| compound | symmetry | system | functional | remark | shortest distance from Sb to its first shell of neighbours [Å] | longest distance from Sb to its first shell of neighbours [Å] |
|---|---|---|---|---|---|---|
| Sb4SeTe5 | Cm | - | r2SCAN+D3(BJ) | - | 2.614 | 3.351 |
| monoclinic BiSbSeTe₂ | C2/m, no. 12 | - | r2SCAN+D3(BJ) | - | 2.954 | 3.067 |
| Al6PAs3Sb2 | Cm | - | PBE | - | 2.632 | 2.682 |
| BaSrSb4O12 | P2/m | - | PBEsol | - | 1.996 | 2.020 |
| LiSbS2 | C2/c | +0.8% uniaxial strain along [010] | PBEsol | doubtful | 2.570 | 2.825 |